First-principles data

crystal & symmetry & theory & result \\
\hline
tetragonal CaRhNiPb2 & I-4m2 & SOGGA & cell volume per atom 21.5 Å^3/atom \\
trigonal Ge2IBr3 & P-3m1 & r2SCAN+rVV10 & effective mass of electrons 0.36 m₀ \\